DFT results

We ran HSE06 on Cs2AcCo2O6 (space group #166) and found that its theoretical band gap is 0.00 eV.
We ran r2SCAN on BiMgRuO6 (space group #163) and found that its sizes of spin moments (with spin-orbit coupling, Ru) is 1.37 μB.